DFT results

[PBE+D3(BJ)] Al2CO (Ima2): ΔE vs. R3m order = -67.90 meV/atom
[PET-MAD-S 1.6 (machine-learned potential)] GaAlAs2 (F-43m): ΔE vs. R3m order = -0.177 meV/atom
[revPBE+D3(BJ)] LiGaSe2 (R3m, No. 160), Pm configuration, 50% heteroatomic pairs: ΔE vs. R3m order = 0.000 meV/atom
[DFT (r2SCAN)] Cs2CdSeSO6 (R-3m), R-3m order with 0% unlike pairs: ΔE vs. R3m order = 2.150 meV/atom
[hybrid DFT (HSE06)] PbSnSTe (P2/m, No. 10) (remark: doubtful: it includes the strain energy of another functional's geometry): ΔE vs. R3m order = 1.017 meV/atom
[PW91] Sc4In3N7 (R-3m, No. 166), R-3m configuration, 43% heteroatomic pairs (remark: doubtful: it includes the strain energy of another functional's geometry): ΔE vs. R3m order = 10.41 meV/atom
[DFT-PBE] B2NP (R3m, No. 160), Pm configuration, 50% heteroatomic pairs: ΔE vs. R3m order = 0.000 meV/atom
[DFT (r2SCAN)] ordered Cd0.75Zn0.25S0.75Se0.25 (Ima2, No. 46): ΔE vs. R3m order = 1.019 meV/atom
[DFT-PBE] ordered GeSe0.25S0.75 (Cm, No. 8): ΔE vs. R3m order = -1.109 meV/atom
[DFT-PBEsol] Sr2SeSO2 (Cm, No. 8) (remark: doubtful: the cells may differ in a second way, such as a distortion that only some of them made, so their differences needn't come from the stated change): ΔE vs. R3m order = -18.96 meV/atom
[MACE-MPA-0 (machine-learned potential)] ordered Ga0.5Al0.5P (F-43m, No. 216): ΔE vs. R3m order = -0.075 meV/atom
[vdW-DF-C09] InGaN2 (P-4m2) (remark: doubtful: it includes the strain energy of another functional's geometry): ΔE vs. R3m order = -27.85 meV/atom
[DFT-PBE] ZnSnN2 (Ima2, No. 46): ΔE vs. R3m order = -46.02 meV/atom